First-principles data

* W_Ga substitutional defect near the amorphous SiO2–amorphous InGaZnO4 interface, model 2, 4.0 Å into the amorphous InGaZnO4 from interface 1: HISS (remark: one site in one model; shallow levels aren't counted; includes a wider rearrangement of the stack) thermodynamically stable charge state for all Fermi levels in the gap of amorphous InGaZnO4 3 e
* substitutional tin (Sn_Ga) with additional fluorine near the a-Al2O3/a-InGaZnO4 heterointerface, 2.5 Å into the amorphous InGaZnO4 from interface 1: HSE06 (remark: one site in one model; shallow levels aren't counted; includes a wider rearrangement of the stack) thermodynamically stable charge state for all Fermi levels in the gap of amorphous InGaZnO4 0.00 e
* a-HfO2/a-InGaZnO4 interface with a nearby oxygen vacancy, 1.8 Å into the amorphous HfO2 from interface 1, at a site bonded to 3 Hf: HSE06 (remark: one site in one model; shallow levels aren't counted; a lower structure may be missing) thermodynamically stable charge state for all Fermi levels in the gap of amorphous InGaZnO4 2 e